DFT results

Within r²SCAN+rVV10, a free-standing (110) slab of monoclinic (P21/c) Hf0.5Zr0.5O2 with 8 cation layers (1 additional O incorporated as peroxide at each surface, cell area 38 Å², Hf and Zr on alternating atomic planes) (remark: not checked against measurements) is found to have a change from the bulk in the spacing between cation layers 7 and 8 (counted from the face with the higher vacuum level) of -17.9 %.